Simulation summary

amorphous InGaZnO4 (cooled at 270 K/ps), O atom (bonded to 3 In and 1 Zn; 3.77 Å from the defect) at an O vacancy (charge +2; the missing O was bonded to 1 In and 3 Zn; nearest metals Zn at 1.9 Å, Zn at 2.1 Å, In at 2.6 Å, Zn at 2.9 Å and Ga at 3.3 Å)
functional: LAK on r2SCAN geometries
remark: such values missed their lab check; a learned potential made the glass; includes a lasting rearrangement of the glass
¹⁷O NMR quadrupolar coupling parameter C_Q: 1.73 MHz